Computed values

Ti2Nb2SeS in Imma | vdW-DF-cx (remark: doubtful: it includes the strain energy of another functional's geometry) | TiNbSe–TiNbS mixing energy (P4/nmm endmembers as reference) 7.417 meV/atom